First-principles data

When a MgCdZnO3(11-20) slab (space group No. 156) (film thickness 6.3 Å) is calculated with SevenNet-0 (machine-learned potential), the surface energy is 1.15 J m⁻². When an ordered NbAs1.5P0.5(0 1 0) slab (space group No. 8) (film thickness 6.7 Å) is calculated with DFT (r2SCAN), the surface energy is 1.68 J m⁻². When the (010) surface of Zr2Ti2NbN5 (space group Immm) (8.8 Å film) is calculated with DFT (r2SCAN) (remark: doubtful: it includes the strain energy of another functional's geometry), the surface energy is 1.37 J m⁻². We ran DFT (PBE) on a B82-Zr2Al(11-20) slab (film thickness 4.9 Å) (remark: doubtful: it includes the strain energy of another functional's geometry) and found that its surface energy is 1.75 J m⁻². When an ordered In0.75Ga0.25P(0 1 0) slab (space group No. 8) (film thickness 6.1 Å) is calculated with MACE-MPA-0 (machine-learned potential), the surface energy is 0.58 J m⁻². When a WPb2(0001) slab (space group No. 180) (film thickness 5.0 Å) is calculated with DFT (PBEsol), the surface energy is 0.56 J m⁻². Experimentally, Fe (bcc, Im-3m) has a mean surface energy of 2.1 J/m². We ran DFT (PBEsol) on the (111) surface of bcc Fe (space group Im-3m) (7.2 Å film) and found that its surface energy is 3.21 J m⁻². When a ZrTa2C3(0 1 0) slab (space group No. 59) (film thickness 6.8 Å) is calculated with DFT (r2SCAN) (remark: doubtful: it includes the strain energy of another functional's geometry), the surface energy is 1.56 J m⁻². We ran r²SCAN+D3(BJ) on a L12 Au3Li(1 1 1) slab (film thickness 4.6 Å) (remark: doubtful: it includes the strain energy of another functional's geometry) and found that its surface energy is 1.09 J m⁻². When a HfSnSe4(0 0 1) slab (space group No. 88) (film thickness 3.4 Å) is calculated with DFT (PBEsol), the surface energy is 0.49 J m⁻². We ran r²SCAN+rVV10 on an ordered Mg0.8Cd0.2S(1 0 0) slab (space group No. 119) (film thickness 8.1 Å) (remark: doubtful: it includes the strain energy of another functional's geometry) and found that its surface energy is 0.72 J m⁻². When a L21 FeCo2Ge(1 1 0) slab (film thickness 6.0 Å) is calculated with PET-OMat-S (machine-learned potential), the surface energy is 1.61 J m⁻². When a PbSnSTe(11-20) slab (space group No. 160) (film thickness 6.5 Å) is calculated with PET-OMat-S (machine-learned potential), the surface energy is 0.34 J m⁻². When a cubic ZnS(1 1 0) slab (film thickness 5.7 Å) is calculated with DFT (LDA) (remark: doubtful: it includes the strain energy of another functional's geometry), the surface energy is 0.68 J m⁻². When a perovskite CdSnO3(0 0 1) slab (film thickness 5.5 Å) is calculated with DFT (PBEsol), the surface energy is 1.18 J m⁻². When a Sb2Te3(0 1 0) slab (space group No. 71) (film thickness 9.4 Å) is calculated with DFT (PBEsol), the surface energy is 0.24 J m⁻². We ran PET-OMAD-S (machine-learned potential) on a rock salt PbSe(1 1 0) slab (film thickness 6.6 Å) and found that its surface energy is 0.61 J m⁻². We ran SevenNet-0 (machine-learned potential) on a LuBa2Cu3O6(1 0 1) slab (space group No. 123) (film thickness 7.2 Å) and found that its surface energy is 0.69 J m⁻². We ran optB88-vdW on a GaAl2P3(0 1 0) slab (space group No. 9) (film thickness 11.7 Å) (remark: doubtful: it includes the strain energy of another functional's geometry) and found that its surface energy is 1.05 J m⁻². We ran r²SCAN+rVV10 on the (010) surface of AlNbO4 (space group Pbcn) (16.9 Å film) and found that its surface energy is 1.49 J m⁻². We ran r²SCAN+SOC on an AgAl(11-20) slab (space group No. 166) (film thickness 13.3 Å) (remark: doubtful: it includes the strain energy of another functional's geometry) and found that its surface energy is 0.95 J m⁻². We ran DFT (PBEsol) on a Fe2SbAsS2(0 1 0) slab (space group No. 2) (film thickness 5.4 Å) (remark: doubtful) and found that its surface energy is 1.04 J m⁻². We ran DFT (PBEsol) on the (100) surface of Pd2GeSi (space group Pmn21) (3.5 Å film) and found that its surface energy is 1.33 J m⁻². When a MoAs2(1 0 0) slab (space group No. 12) (film thickness 11.8 Å) is calculated with DFT (LDA) (remark: doubtful: it includes the strain energy of another functional's geometry), the surface energy is 1.52 J m⁻². We ran PBE+D3 on the (010) surface of In2GaN2As (space group Imm2) (7.5 Å film) (remark: doubtful: it includes the strain energy of another functional's geometry) and found that its surface energy is 0.98 J m⁻². We ran PET-OMat-S (machine-learned potential) on an ordered Mg0.5Zn0.5Te(11-20) slab (space group No. 156) (film thickness 6.6 Å) and found that its surface energy is 0.24 J m⁻². When a HgCd2S2Se(11-20) slab (space group No. 156) (film thickness 8.4 Å) is calculated with DFT (PBEsol), the surface energy is 0.32 J m⁻². When SiO2 (phase not stated) is measured, the mean surface energy is 0.3 J/m². We ran BKS (force field) on the (100) surface of SiO2 (space group Pna21) (5.1 Å film) (remark: doubtful) and found that its surface energy is 1.51 J m⁻². We ran WC on a SnSi2CGe2(1 0 0) slab (space group No. 44) (film thickness 5.8 Å) (remark: doubtful: it includes the strain energy of another functional's geometry) and found that its surface energy is 1.19 J m⁻². We ran PET-MAD-S 1.6 (machine-learned potential) on an ordered SnS0.5Se0.5(1 0 0) slab (space group No. 31) (film thickness 8.2 Å) and found that its surface energy is 0.41 J m⁻². We ran MACE-MPA-0 (machine-learned potential) on a HfZrCN(11-20) slab (space group No. 160) (film thickness 8.2 Å) and found that its surface energy is 2.87 J m⁻². We ran DFT (PBE) on a CoNi2Si6(1 0 0) slab (space group No. 139) (film thickness 7.6 Å) and found that its surface energy is 1.36 J m⁻².